r²SCAN+rVV10 with HSE06 band edges gives I41/amd SrCu2O2(100) on R-3m GeSb2Te4(0001) (remark: this method missed its lab check) a conduction band offset of SrCu2O2 with respect to GeSb2Te4 of 2.31 eV. r²SCAN+rVV10 predicts that bismuth aluminum sulfide (BiAlS) (No. 12) has a visible light transmission (VLT) through a 10 nm film of 70 %. HSE06+SOC gives tetragonal BaCu2S2 an undoped Seebeck coefficient at 900 K in the density-of-states scattering model of -810 μV K⁻¹. DFT (r2SCAN) predicts that Ca6ON2F3 (No. 12) has an oxygen 2p occupation number per atom of 5.4, a band center ε_2p − E_VBM of occupied O states of -4.59 eV, a nitrogen 2p occupation number per atom of 4.9, a band center ε_2p − E_VBM of occupied N states of -2.34 eV, a fluorine 2p occupation number per atom of 5.8 and a band center ε_2p − E_VBM of occupied F states of -7.64 eV.